First-principles data

the reaction CHNH* → CNH* + H* on Al-terminated NiAl(100) / optB88-vdW//rev-vdW-DF2 (remark: not checked against measurements) / energy change of the surface reaction, each species adsorbed on its own 0.52 eV
Ir(acac)3(ads) → Ir(CH₃C(O)CC(CH₃)O)(acac)2(ads) + H(ads) on acac-precovered Ir(211) (1.1 acac/nm²), 1.82 nm² cell, acac: acetylacetonate / harmonic transition-state theory on r²SCAN+rVV10//rev-vdW-DF2 (remark: the same calculation in rev-vdW-DF2 missed its lab check on clean surfaces' barriers; may be too fast, as any rise to the separated fragments isn't counted) / log10 k_fwd (s⁻¹) at 200 °C 4.4 / log10 k_fwd (s⁻¹) at 300 °C 6.0 / log10 k_fwd (s⁻¹) at 400 °C 7.1
oxidation in aqueous solution of the Si-Si bond in Si(OH)F-Si on an edge of a ten-silicon-atom cage capped with H, mimicking a (100) face, by H₂O₂ together with F⁻ ions, multi-step oxidation pathway, 3 extra explicit waters, 1 mol L⁻¹ pre-associated etchant / r²SCAN-D4/SMD//B3LYP-D4 (remark: this method missed its lab check; the change with temperature is unreliable) / log10 of the Eyring rate constant per bond (s⁻¹) at 80 °C and 1 M preassociated etchant 7.7
amorphous InGaZnO_x (In/Ga/Zn molar ratio 3/1/1), In atom (bonded to 6 O; 3.19 Å from the defect) at an O vacancy with one H 3.9 Å away (charge +1; as H on metal; the missing O was bonded to 1 In and 3 Zn; the metals nearest to the vacant site are Zn at 2.0 Å, Zn at 2.1 Å, Zn at 2.4 Å, In at 2.5 Å and In at 3.0 Å) / HSE06 on r²SCAN geometries (remark: such values missed their lab check, which had only other elements; a learned potential made the glass) / ¹¹⁵In NQCC (C_Q) -351 MHz
AlCpI adsorbed on Al-terminated Ni2Al3(10-11) / optB88-vdW//rev-vdW-DF2 (remark: the same calculation in rev-vdW-DF2 missed its lab check) / formation energy relative to Al(s), CH₄(g), HI(g) and H₂(g) 2.80 eV
the gas-phase dissociative electron attachment e⁻ + InCl2(hfac) → InCl(hfac)⁻ + Cl, hfac: hexafluoroacetylacetonato / r²SCAN-D4//ωB97X-D3(BJ) (remark: not checked against measurements) / thermodynamic threshold (T = 0 K) 0.39 eV
reaction CoCp2(g) + 2 SiH3CH3(g) → CoSi2(s) + 6 C2H2(g) + 5 H2(g) / RPBE//rev-vdW-DF2 (remark: this method missed its lab check, putting depositions too far uphill) / ΔE_elec of reaction 11.76 eV / ΔG at 200 °C with each gas at 1 bar 5.52 eV / ΔG at 300 °C with each gas at 1 bar 4.42 eV / ΔG at 400 °C with each gas at 1 bar 3.29 eV
fluorinated (1̄11)-oriented surface of monoclinic-phase HfO₂ with fluorine at 18.3 atoms per square nanometre, recoil ejection of HfF5 from the surface, collective kick of the HfF₅ unit (shared ligands in) along the surface normal, outward, 3 Hf–O and 7 F–Hf bonds to the surface, Hf at −1.78 Å relative to the highest atom, 1.31 nm² cell, 0 K / r²SCAN molecular dynamics (remark: not checked against measurements) / estimated final outward KE of escaped HfF₄ following a recoil of 12.35 eV 0.74 eV / estimated final outward KE of escaped HfF₄ following a recoil of 13.13 eV 1.52 eV / estimated final outward KE of escaped HfF₄ following a recoil of 16.38 eV 4.69 eV / estimated final outward KE of escaped HfF₄ following a recoil of 27.3 eV 12.60 eV
entrance-channel complex of the gas-phase SnCl₂ + PH₃ → Sn(PH₂)Cl + HCl protolysis, singlet state / ωB97X-D3(BJ) / r(H–Cl) for the bond made in the reaction 3.25 Å / MBO(H–Cl) for the bond formed during the reaction 0.00
bulk SiGe (F-43m) in which Be substitutes for 6.25% of the Ge (N_Be = 1.5×10²¹ cm⁻³), non-SOC calculation, ordered alloy host at its undoped r2SCAN lattice constants, periodic neutral impurity array / TASK on r²SCAN geometries (remark: the same calculation in HSE06 missed its lab check) / optical mass m_opt of the pristine host in the rigid-band approximation (RBA) at equivalent hole doping 0.364 m0 / bare plasma frequency ω_p of the pristine host under rigid-band p-type doping to the same carrier density 3.33 eV
gaseous FeCpMe(CO)2⁻, doublet, anion of: dicarbonyl(cyclopentadienyl)(methyl)iron / B2GP-PLYP-D3(BJ)//ωB97X-D3(BJ) (remark: spin-contaminated) / E_el(quartet) − E_el(doublet) 0.80 eV
6L WS₂ stack with AbA BcB CaC BcB AbA BcB stacking, stacking notation starts at the bottom, capitals mark anions / DFT (LDA) (remark: not checked against measurements) / difference in mean electrostatic potential at the atomic sites (layer 2 minus layer 1, counted from the bottom) -67.1 mV / difference in mean electrostatic potential at the atomic sites (layer 3 minus layer 2, counted from the bottom) -77.8 mV / difference in mean electrostatic potential at the atomic sites (layer 4 minus layer 3, counted from the bottom) 77.3 mV / difference in mean electrostatic potential at the atomic sites (layer 5 minus layer 4, counted from the bottom) 78.3 mV / difference in mean electrostatic potential at the atomic sites (layer 6 minus layer 5, counted from the bottom) -90.7 mV
acid dissociation [TaO(C₂HO₄)(C₂O₄)(H₂O)₂] ⇌ [Ta(C₂O₄)₂(OH)₂(H₂O)]⁻ + H⁺ in water, ligand, in any protonation state: oxalate / ωB97M-V/SMD//B3LYP-D4 with 12 explicit outer waters plus a DLPNO-CCSD(T) correction found without them (remark: the same calculation in ωB97M-V/SMD missed its lab check; the method's mean absolute error on like measurements is 1.9 log units) / ionisation constant pKa at 25 °C 3.7
protolytic elimination of C₂H₆ from Al(C₂H₅)Cl₂ + HCl to form AlCl₃ in the gas phase / PBE0-D3(BJ)//ωB97X-D3(BJ) (remark: the same calculation in ωB97M-V missed its lab check on activation energies) / Δ‡H at 298 K (singlet PES, referenced to separated reactants) -4.9 kJ/mol
fluorinated monoclinic HfO2(-111), with 18.3 F per nm², reaction Hf* + THF(g) → Hf(THF)* at a top Hf atom (originally bonded to 6 F; already out on the surface, 6.3 Å from its lattice site), in a rebuilt form of the surface, 1.31 nm² cell / ωB97M-V//r²SCAN+rVV10 (remark: not checked against measurements; a state may be metastable; the surface has many rebuilt forms, and lower ones may exist; the surface is metastable, as it has a lower form) / reaction energy of ligand uptake -1.68 eV
the aqueous cleavage of the Si-O bond of Si(OSiH3)F2-OSiH3 (a cluster model of SiO2) by F⁻, 6 further explicit waters, etchant at 1 mol/L, associative path / LC-ωPBE-D3(BJ)/SMD//B3LYP-D4 (remark: this method missed its lab check; the change with temperature is unreliable) / log10 of the Eyring rate constant per bond (s⁻¹) at 80 °C and 1 M etchant 6.1
gaseous RhMe(CO), name: carbonyl(methyl)rhodium / binary-encounter-Bethe (BEB) theory on G0W0 levels//ωB97X-D3(BJ) (remark: not checked against measurements) / maximum total ionisation cross section by electron impact 14.0 Å² / electron impact energy at maximum σ_ion 76 eV
intact Si–O bond near the interface of amorphous SiO₂ on a β-Ga₂O₃(2̄01) substrate, 1.7 Å into the amorphous SiO2 from interface 1, total charge 0, reaction: Si-O + a free H atom → Si• + H-O / DFT-r2SCAN (remark: one path at one site in one model; the bonds that change differ from those named; an end point may not be fully relaxed; a higher saddle may be missing; more than one step, with one saddle converged; the path dips below its start; the path dips below its end; the reactants have a lower arrangement; only H's modes are counted; not checked against measurements) / zero-point energy of the transition state minus that of the reactant state, with hydrogen -0.025 eV / ZPE(TS) − ZPE(initial state), D isotope -0.017 eV / ZPE(transition state) − ZPE(final state) for hydrogen -0.194 eV / ΔE_ZPE,rev (D) -0.137 eV / ΔE_ZPE (reaction, H) 0.170 eV / ZPE correction to ΔE_rxn with D in place of H 0.120 eV
the aqueous cleavage of the Si-C bond of SiF3-CH2CH2SiH3 (a cluster model of SiC or SiCO) by F⁻, 3 further explicit waters, etchant at 1 mol/L, associative path / ωB97M-V/SMD//B3LYP-D4 (remark: this method missed its lab check; the change with temperature is unreliable) / Gibbs free energy barrier at 80 °C (largest rise from the reactants or any preceding minimum, including off-path minima) 131.9 kJ/mol / log10 of the Eyring rate constant per bond (s⁻¹) at 80 °C and 1 M etchant -6.6
clean Ru(101̄0) surface after uptake of 1.1 N atoms/nm², 0.92 nm² slab cell / RPBE//r²SCAN+rVV10 (remark: r2SCAN+rVV10 missed its lab check on level shifts; r2SCAN+rVV10's magnetism here may be an artefact) / Φ 4.71 eV / change in work function from the unmodified surface 0.15 eV
InGaZnO4 in P2/m, Li on Zn's site next to Zn on Ga's site, Ga and Zn ordered in rows, charge -1, spin 1/2, about C1 symmetry, nucleus: Zn with 4 O at 1.97 to 1.99 Å, 1.97 Å from the atom with the most spin / r²SCAN on HSE06 geometries (remark: the isotropic part lacks core polarization) / isotropic part of the zinc-67 hyperfine coupling -20.1 MHz / ⁶⁷Zn anisotropic hyperfine constant b (A∥ = a + 2b) -1.60 MHz
hydroxylated α-cristobalite SiO₂(101) with 4.9 single silanols per nm², reaction O-Zr(NMe2)3* + O3 → O-Zr(NMe2)2(NMeCH2-OOOH)* (oxidant's insertion; following O-H* + Zr(NMe2)4 → O-Zr(NMe2)3* + HNMe2; the grafted Zr is bonded to one O and one OH of the surface), in-plane supercell area 1.63 nm² / r²SCAN+rVV10 (remark: other bonds change too; the starting surface has a lower form) / bond distance of the new C-O bond in the product state 1.48 Å / bond distance of the new H-O bond in the product state 0.98 Å
amorphous Ga-Zn oxide (Ga:Zn = 2:1), Ga atom (bonded to 5 O at 1.84 to 2.34 Å), defect-free, quenched sample 5 / LAK on r²SCAN geometries (remark: such values missed their lab check; a learned potential made the glass) / ⁷¹Ga quadrupole coupling constant (C_Q) 26.3 MHz
cubic diamond (C), substitutional molybdenum, ground-state structure at each charge state q / DD-r²SCAN / charge-state transition level (0/-) referenced to the VBM 4.27 eV / linear pressure coefficient of ε(0/-1) − E_VBM 1 meV/GPa / d[E_C − ε(0/-1)]/dP 4 meV/GPa